DFT results

* hcp ruthenium (P6₃/mmc, hexagonal), (10-10) face, 14.0 Å thick layer: PW91 work function Φ 4.86 eV; vs observed: work function 4.6 eV (single crystal, (10-10) face, recommended from several methods)
* MnPd (Pm-3m), neutral Pd vacancy, 32-atom cell: LDA average displacement of first-nearest-neighbor atoms away from the defect site -0.148 Å, largest host-atom relaxation distance 0.148 Å
* monoclinic zirconia, (010) face, 5.2 Å thick layer: PBE surface energy per unit area 2.15 J m⁻²; vs observed: ZrO2 (monoclinic, P21/c): mean surface energy 3.4 J/m² (surface enthalpy, anhydrous surface, averaged over facets, calorimetry on nanoparticles)
* ZrGeTe (P4/nmm, tetragonal), (100) face, 11.6 Å thick layer: LDA work function Φ 4.44 eV
* MnCoP (Pnma, orthorhombic), (010) face, 3.4 Å thick layer: PBEsol net spin moment 1.11 μB/atom
* TiPdSi2 (Pmn21), (010) surface, 5.7 Å film: PBE work function Φ 4.51 eV
* ordered MoS₀.₇₅Se₀.₇₅Te₀.₅ (Pm, monoclinic), neutral vacancy on the Se sublattice (site 2 of 3), 24-atom supercell, referenced to the pure elements: PBE+D3(BJ) defect formation enthalpy ΔH_f 3.14 eV
* V₂MnFe (P4/mmm, tetragonal), (110) face, 8.0 Å thick layer: BLYP average DOS within approximately ±0.2 eV of the Fermi level 0.879 states/eV per atom, electron spin polarization in an energy window around E_F -13.36 %, maximum atom-resolved spin moment 0.600 μ_B